Calculated properties

1. AlIrMnTa [F-43m, #216]: r²SCAN (remark: signs depend on the cell's orientation) piezoelectric constant e14 -1.18 C/m2
2. V2Ba3Se3S4 [P6_3, #173]: r2SCAN+rVV10 and PBEsol+U (remark: signs depend on the cell's orientation) piezoelectric constant e14 -0.01 C/m2, piezoelectric constant e15 -0.12 C/m2, piezoelectric constant e31 -0.32 C/m2, piezoelectric constant e33 0.33 C/m2